At the DFT-r2SCAN level, Cd$_{2}$HgCs$_{2}$Te$_{3}$S (space group C2, no. 5) (without spin polarization) shows an E$_{coh}$ of 2.34 eV/atom.
According to DFT-r2SCAN, Ge$_{3}$SiO$_{8}$ (space group P2$_{1}$/c, no. 14) has an E$_{coh}$ of 5.28 eV/atom.
At the r2SCAN+rVV10 level, Li3ScTiV3Co5Ge5 (space group Cm) shows an E$_{coh}$ of 4.53 eV/atom.
According to DFT-r2SCAN, Ba3Sr6Pt (space group R-3m) has an E$_{coh}$ of 2.48 eV/atom.
At the r2SCAN+rVV10 level, BiHg$_{4}$Sr$_{4}$K$_{8}$Sb$_{3}$As$_{4}$ (space group Pm, no. 6) shows an E$_{coh}$ of 2.45 eV/atom.
According to r2SCAN+rVV10, HfNbONS2 (space group P21) has an E$_{coh}$ of 6.50 eV/atom.